Within LDA on r²SCAN+rVV10 geometries, a vacuum-separated ZrO$_{2}$ (001) slab containing 6 cation planes and constructed from the antipolar orthorhombic structure (space group Pbca) (indices referred to a 10.1 × 5.3 × 5.1 Å cell, clean surfaces, 2 Y substituting for Zr and 1 O vacancy per 53 Å² surface cell, dopants in the second cation layer from the surface) (remark: not checked against measurements) is found to have a solution energy (taking up bixbyite Y2O3 and giving off monoclinic ZrO2) of -0.287 eV per Y and a change on doping in the vacuum-level step (face near the dopants minus far face) of 1.02 eV.